Calculated properties

DFT (r2SCAN) run on CeMgF₆ [R-3, #148] finished: cell volume per atom = 15.7 A^3/atom
DFT (PBE) run on RbI [I4/mmm] finished: mass per unit volume = 2.17 g/cc, signed distance to the hull of all other phases (positive above) = 50 meV per atom, crystal binding energy relative to isolated atoms = 2.51 eV atom⁻¹ [expt.: RbI (NaCl structure, Fm-3m): cohesive energy = 2.71 eV per atom; RbI (cubic, Fm-3m): density = 3.55 g/cm³ (298 K)]
PBEsol+DMFT at 600 K run on cobalt monofluoride (CoF) [Fm-3m, #225], double counting: following, kelvin: 600 finished: proportion of states on the magnetic ions at the poorer edge of the DMFT band gap, defined as 0 if the gap is absent or set by a broad band = 0.0 %
r2SCAN+U run on Bi2MnFeO6 [Pc] finished: current spin polarization P (maximized over direction) = 0.0 %, maximal altermagnetic spin-splitting energy = 0.00 eV, mean altermagnetic spin-splitting energy ⟨ΔE⟩ = 0.000 eV, energy gain of the most stable altermagnetic configuration over the lowest non-altermagnetic one = -32.0 meV per magnetic atom
DFT (r2SCAN) run on Fe₄SiP₃ [Pm, #6] finished: shear modulus G = 137 GPa, elastic modulus (E) = 327 GPa
hybrid DFT (HSE06) run on Cu₂ZnSnSe₂S₂ [Fmm2, #42] finished: calculated Eg (direct) = 0.83 eV
r2SCAN+U run on strontium lutetium oxide (SrLu₂O₄) [Fd-3m, #227] finished: E_f = -3.68 eV atom⁻¹
r2SCAN+rVV10 run on Be₂(CO₃)F₂ [P321, #150] finished: calculated Eg (direct) = 5.49 eV